Computed values

According to HISS, the Rh_Ga defect in wurtzite gallium(III) nitride (net spin 2 μB at charge 0 and 3 μB at charge -1) (remark: this method missed its lab check) has a (-/0) thermodynamic transition level above the valence band edge of 2.15 eV and a (-/0) thermodynamic transition level below the conduction band edge of 1.91 eV.

According to DD-RSH-CAM, K on Zn's site in ZnInGaO4 in R3m (remark: a lower state may be missing; the carriers may be the host's own; a charge may not be stable; the host's gap may be too wide; this method missed its lab check) has a (0/+) thermodynamic transition level above the valence band edge of 0.73 eV and a (0/+) thermodynamic transition level below the conduction band edge of 3.74 eV.

At the dielectric-dependent range-separated hybrid r2SCAN level, an extra H atom at an interstitial site inside free-standing monolayer InSe (remark: one charge is never the lowest in HSE06 (negative U); such values missed their lab check) shows a (0/+) thermodynamic transition level above the valence band edge of 2.23 eV, a (0/+) thermodynamic transition level below the conduction band edge of 0.94 eV, a vacuum-referenced (+1/0) charge transition level of -4.71 eV, a (-/0) thermodynamic transition level above the valence band edge of 1.80 eV, a (-/0) thermodynamic transition level below the conduction band edge of 1.38 eV and a vacuum-referenced (0/-1) charge transition level of -5.15 eV.

At the r2SCAN+rVV10+SOC level, Ag_Te defect in a free-standing 2H-MoTe₂ monolayer (remark: such values missed their lab check) shows a (0/+) thermodynamic transition level above the valence band edge of 0.15 eV, a (0/+) thermodynamic transition level below the conduction band edge of 0.88 eV, a vacuum-referenced (+1/0) charge transition level of -4.79 eV, a (-/0) thermodynamic transition level above the valence band edge of 0.78 eV, a (-/0) thermodynamic transition level below the conduction band edge of 0.25 eV and a vacuum-referenced (0/-1) charge transition level of -4.16 eV.

According to r2SCAN+rVV10, substitutional Cr on the Hf site in freestanding 1T-HfS₂ monolayer (remark: depends on the cell's size; the carrier is lower when delocalised; one charge is never the lowest in HSE06 (negative U); such values missed their lab check) has a (0/+) thermodynamic transition level above the valence band edge of -0.50 eV, a (0/+) thermodynamic transition level below the conduction band edge of 2.13 eV and a vacuum-referenced (+1/0) charge transition level of -7.21 eV.

At the DD-RSH-CAM level, the Nᵢ defect in rhombohedral aluminum trifluoride (remark: a lower state may be missing; the guest may have taken a host atom's site; the host's gap may be too wide; this method missed its lab check) shows a (3-/-) thermodynamic transition level above the valence band edge of 12.10 eV and a (3-/-) thermodynamic transition level below the conduction band edge of 3.42 eV.

According to r2SCAN+rVV10 with HSE06 band edges, the B_Se defect in GeAsSe in Pnna, orthorhombic (remark: a charge may not be stable) has a (2-/-) thermodynamic transition level above the valence band edge of 1.98 eV, a (2-/-) thermodynamic transition level below the conduction band edge of 0.29 eV, a (3-/2-) thermodynamic transition level above the valence band edge of 2.21 eV and a (3-/2-) thermodynamic transition level below the conduction band edge of 0.05 eV.

According to PBEsol on r2SCAN geometries, an extra Al in BPSG doped at 3 B and 2 P per 14 Si (mean over cells' lowest sites) (remark: not checked against measurements; the glass is a bond-switching model) has a (+/3+) thermodynamic transition level above the valence band edge of 0.56 eV and a (0/+) thermodynamic transition level above the valence band edge of 3.43 eV.